Within DD-PBE0 on HSE06 geometries, the (H_i–O_i) defect complex in bixbyite In2O3 (charge 0, spin 1/2, about C1 symmetry, nucleus: In with 6 O at 2.13 to 2.26 Å, 2.5 Å from the atom with the most spin) (remark: this charge is never the stable one) is found to have a quadrupole coupling eQVzz/h of ¹¹⁵In of 162 MHz and a net spin on the atom (in its Voronoi cell) of -0.004 electrons.
Within r2SCAN on HSE06 geometries, Si on Ga's site next to interstitial O in InGaZnO4 in P2/m (Ga and Zn ordered in rows, charge 0, spin 1/2, about C1 symmetry, nucleus: In with 6 O at 2.14 to 2.26 Å, 3.59 Å from the atom with the most spin) (remark: this charge is never the stable one; the sign means little, as η is near 1) is found to have a quadrupole coupling eQVzz/h of ¹¹⁵In of -166 MHz.